Simulation summary

Q: What does r2SCAN give for CaCuO2 (P21/m, #11)?
A: The hole effective mass along the b axis is 0.65 m₀, the m*_h (27° off [101]) is 8.6 m₀ and the m*_h (8° off [10−1]) is 26 m₀.

Task: estimate the r2SCAN result for Ti2Co3Si (P63/mmc, #194) (remark: metallic, and in good metals electrons carry most of the heat).
Answer: K/G 2.18, longitudinal wave speed c_L 7.08 km s⁻¹, v_t 3.78 km s⁻¹, average acoustic velocity 4.22 km s⁻¹, θ_Debye 548 K and κ_ph,min 1.5 W/m-K

Q: What does r2SCAN+U give for Mg3FeCr8O16 (P1, #1)?
A: The convex hull distance ΔE_hull is 0.0 meV per atom and the calculated density is 4.55 g/cm³.

Task: estimate the r2SCAN result for Mg3Zn7Al2 (R-3m).
Answer: modulus of rigidity (G) 29.2 GPa, elastic modulus (E) 77.4 GPa, lateral contraction ratio ν 0.33, calculated density 4.94 g/cm³, B 74.4 GPa and universal elastic anisotropy (A_U) 0.40